First-principles data

Compound  Space group  Theory  Net spin moment (with spin-orbit coupling) [μB per formula unit]
Ta3V3Pt2  Pmm2  r2SCAN  0.52
Co2ScSnO6  R3  r2SCAN+U  3.00